[DFT (PBEsol)] HfTi2MoN4 [P-3m1]: formation enthalpy = -1.32 eV per atom